Simulation summary

Q: What does r2SCAN meta-GGA give for a neutral C-site vacancy in hexagonal HfMoC2 (hafnium molybdenum carbide) [P63/mmc]?
A: The vacancy formation energy of the most electronegative element is 1.80 eV and the total magnetic moment difference (cell with one vacancy minus perfect cell) is 1.85 μB.

Q: What does r2SCAN+rVV10 give for a neutral Cl vacancy in Rb3LiMgCl6 [R-3c]?
A: The vacancy formation energy of the most electronegative element is 4.94 eV and the total magnetic moment difference (cell with one vacancy minus perfect cell) is 1 μB.

Task: estimate the r2SCAN meta-GGA result for a neutral B-site vacancy in AlB2-type hafnium diboride [P6/mmm].
Answer: vacancy formation energy of the most electronegative element 3.10 eV and total magnetic moment difference (cell with one vacancy minus perfect cell) 0.00 μB

Task: estimate the r2SCAN meta-GGA result for a neutral O vacancy in ZrAs2O7 [P21].
Answer: vacancy formation energy of the most electronegative element 2.42 eV and total magnetic moment difference (cell with one vacancy minus perfect cell) 0.00 μB

Q: What does r2SCAN meta-GGA give for a neutral Si-site vacancy in fluorite-type nickel disilicide?
A: The vacancy formation energy of the most electronegative element is 0.28 eV and the total magnetic moment difference (cell with one vacancy minus perfect cell) is 0.00 μB.

Task: estimate the r2SCAN meta-GGA result for a neutral N-site vacancy in rhombohedral HfTi4C4N [R-3m].
Answer: vacancy formation energy of the most electronegative element 2.55 eV and total magnetic moment difference (cell with one vacancy minus perfect cell) 0.00 μB

Task: estimate the r2SCAN+rVV10 result for a neutral Te-site vacancy in rhombohedral RbScTe2 (rubidium scandium telluride) [R-3m].
Answer: vacancy formation energy of the most electronegative element 3.93 eV and total magnetic moment difference (cell with one vacancy minus perfect cell) 1.48 μB

Q: What does r2SCAN meta-GGA give for a neutral N vacancy in Hf3Ti3N5 [Cm]?
A: The vacancy formation energy of the most electronegative element is 3.59 eV and the total magnetic moment difference (cell with one vacancy minus perfect cell) is 0.00 μB.

Task: estimate the r2SCAN+U result for a neutral O-site vacancy in orthorhombic CoVO4 (cobalt vanadium oxide) [Cmcm].
Answer: vacancy formation energy of the most electronegative element 3.47 eV and total magnetic moment difference (cell with one vacancy minus perfect cell) 2 μB